Calculated properties

ordered Sc0.75In0.25N (R-3m, no. 166), +3.6% uniaxial deformation along [1-100], cell otherwise fixed / PBEsol / hole mass (harmonic mean over directions): 0.400 m_e
barium strontium tantalum oxide Ba3SrTa2O9 (P-3m1, no. 164), (11-20) in-plane biaxial strain of -1% / PBEsol / hole mass (harmonic mean over directions): 1.491 m_e / energy relative to the unstrained cell: 2.018 meV/atom / mean in-plane stress, positive in tension: -1.939 GPa
sodium silver bromide NaAg4Br5 (C2/m, no. 12), (001) in-plane biaxial strain of +1.6% / WC (remark: doubtful) / hole mass (harmonic mean over directions): 0.652 m_e
potassium fluoride KF (Fm-3m, no. 225), -2% [001] uniaxial strain / r²SCAN+D3(BJ)-ATM (remark: doubtful) / hole mass (harmonic mean over directions): 2.649 m_e
ordered InSe0.5S0.5 (Pmn2_1, no. 31) / PBE / hole mass (harmonic mean over directions): 0.681 m_e / shear modulus (Hill average): 14.27 GPa / Young's modulus (Hill average): 33.82 GPa / Poisson's ratio (Hill average): 0.184 / longitudinal speed of sound in a polycrystal: 2.682 km/s
Ba2H3NO6 (P-62m), +1% uniaxial strain along [0001] / PBE+D4 (remark: doubtful) / hole mass (harmonic mean over directions): 1.638 m_e
lead zirconium titanium oxide Pb3ZrTi2O9 (P4mm, no. 99) / PBEsol / hole mass (harmonic mean over directions): 0.499 m_e
perovskite KZnF3, -2% [001] uniaxial strain / PBE (remark: doubtful) / hole mass (harmonic mean over directions): 1.096 m_e